1. potassium scandium chloride K2ScCl5 [No. 123]: r2SCAN (remark: doubtful) mean electron mass 2.65 electron masses
2. magnesium tantalate [No. 12]: MS0 (remark: doubtful) mean electron mass 1.52 electron masses
3. Cs2TlPO4 [No. 44]: r2SCAN (remark: doubtful) mean electron mass 0.93 electron masses
4. thallium lithium calcium oxide TlLiCa3O4 [No. 8]: LDA mean electron mass 0.99 electron masses
5. Pt2P3N [No. 4]: optB86b-vdW (remark: doubtful: the gap is so narrow that the bands may be inverted) mean electron mass 0.46 electron masses
6. Zr2PtNiGe2 [P-4m2]: PBEsol mean electron mass 0.74 electron masses
7. strontium lead selenide Sr4PbSe5 [No. 87]: r2SCAN (remark: doubtful: two programs disagree under PBEsol) mean electron mass 0.26 electron masses
8. Pb5SSe4 [No. 139]: PBEsol mean electron mass 0.13 electron masses